When K₂MgF₄ (space group I4/mmm, tetragonal) is calculated with r²SCAN0, the magnetization M is 0.00 μ_B/atom.
We ran G₀W₀@r²SCAN on magnesite (MgCO3) (space group R-3c) and found that its smallest direct quasiparticle gap from G0W0 on top of r2SCAN is 9.59 eV and its E_g,dir − E_g (G0W0 on r2SCAN) is 0.45 eV.
When Lu₂CrF₈ (space group Cmmm, orthorhombic) is calculated with r²SCAN+U, the ρ is 4.22 g/cc and the energy above the convex hull of competing phases is 94 meV per atom.
When Rb2GaH3 (space group P-3m1) is calculated with HSEsol, the calculated electronic band gap is 1.46 eV.
We ran r²SCAN on CrVO₃ (space group R3c, rhombohedral) and found that its ρ is 5.12 g/cc, its energy above the convex hull of competing phases is 10 meV per atom and its density of states at the Fermi level is 0.03 per eV per atom.
We ran r²SCAN on NaCoSi2O6 (space group C2/c) and found that its ρ is 3.91 g/cc, its energy above the convex hull of competing phases is 37 meV per atom and its cohesive energy (E_coh) is 5.65 eV atom⁻¹.
We ran r²SCAN on Cr₃SBr₇ (space group P3m1, trigonal) and found that its magnetic polarization (J = μ_0M) from r2SCAN is 0.39 T.
We ran r²SCAN on CrCoP (space group Pnma, orthorhombic) and found that its bulk modulus B is 176 GPa.